{"compound": "HfTi2VSe8", "system": "P substituting for Se (next to 1 Hf and 2 Ti) in a sheet, 1 in 16", "method": "HSE06 hybrid DFT", "remark": "doubtful: this k-mesh is coarse for a metal", "work function [eV]": 5.99}
{"compound": "(100)-oriented C38-type MnAlGe surface", "system": "3.8 Å film", "method": "GGA-PBEsol", "work function [eV]": 4.53}
{"compound": "(001)-oriented PdBiTe surface", "space_group": "P2_13", "system": "10.0 Å film", "method": "r2SCAN+SOC", "work function [eV]": 4.43}
{"compound": "Hf2ZnSi", "system": "thin (010)-oriented layer, about 9 Å thick (on the ordered crystal's own axes), with Ga for the outermost Zn", "method": "r2SCAN meta-GGA", "work function [eV]": 4.05}
{"compound": "(001)-oriented YSc2Te4 surface", "space_group": "C2/m", "system": "12.8 Å film", "method": "HSE06 hybrid DFT", "work function [eV]": 4.62}
{"compound": "(11-20)-oriented Ni2Cu4Al surface", "space_group": "R3m", "system": "6.4 Å film", "method": "r2SCAN meta-GGA", "work function [eV]": 4.42}
{"compound": "(10-10)-oriented Sc3Zn4Si2 surface", "space_group": "P-62m", "system": "11.1 Å film", "method": "r2SCAN+D3(BJ)-ATM", "work function [eV]": 3.37}
{"compound": "(010)-oriented HfNb2Sn surface", "space_group": "P2_1/m", "system": "5.4 Å film", "method": "GGA-PBEsol", "work function [eV]": 3.93}